Simulation summary

HSE gives a substitutional Be impurity at the B site in tetragonal Ca3BN3 (P4/mmm, No. 123) a (0/1−) acceptor level above the valence band of 0.05 eV and a (0/1−) acceptor level below the conduction band of 1.28 eV.

r²SCAN predicts that a substitutional C impurity at the B site paired with a substitutional Al impurity at the B site in h-BN (P63/mmc, No. 194) has a (1+/0) donor level above the valence band of 3.30 eV and a (0/1−) acceptor level above the valence band of 4.20 eV.

HSE predicts that I vacancy in Na2PbI4 (Cmmm) (site 4g at 0.24 0 0) (remark: further charges may be stable) has a (1+/0) donor level above the valence band of 2.30 eV, a (1+/0) donor level below the conduction band of 1.27 eV, a (0/1−) acceptor level above the valence band of 2.53 eV and a (0/1−) acceptor level below the conduction band of 1.04 eV.

HSE predicts that F on Se's site in Ag2CdGeTeSe3 (Cm) (site 2a at 0.85 0 0.71) has a (1+/0) donor level above the valence band of 0.69 eV and a (1+/0) donor level below the conduction band of 0.01 eV.

r²SCAN with HSE06 band edges gives a substitutional C impurity at the O site in orthorhombic-I HfO2 (Pbca, No. 61) (Wyckoff 8c, x = 0.13, y = 0.71, z = 0.37) a (4+/3+) transition level above the valence band of 2.24 eV, a (4+/3+) transition level below the conduction band of 3.73 eV, a (3+/1+) transition level above the valence band of 2.81 eV, a (3+/1+) transition level below the conduction band of 3.16 eV, a (1−/2−) double acceptor level above the valence band of 3.77 eV and a (1−/2−) double acceptor level below the conduction band of 2.20 eV.

DD-RSH-CAM gives a vacancy on the O sublattice in triclinic La4Zr3O12 (P1, No. 1) (Wyckoff position 1a (0.66, 0.49, 0.18)) a (1−/2−) double acceptor level above the valence band of 6.22 eV and a (1−/2−) double acceptor level below the conduction band of 0.35 eV.

DD-RSH-CAM predicts that a substitutional F impurity at the O site in γ-Ca3(PO4)2 (Wyckoff 6c, x = 0, y = 0, z = 0.32) has a (1+/1−) transition level above the valence band of 6.60 eV and a (1+/1−) transition level below the conduction band of 2.95 eV.

HSE gives a substitutional N impurity at the O site in monoclinic Ba2Ti4O9F2 (C2/m, No. 12) (4i Wyckoff site with reduced coordinates (0.35, 0, 0.44)) a (1+/0) donor level above the valence band of 0.54 eV, a (1+/0) donor level below the conduction band of 3.57 eV, a (0/1−) acceptor level above the valence band of 1.94 eV and a (0/1−) acceptor level below the conduction band of 2.17 eV.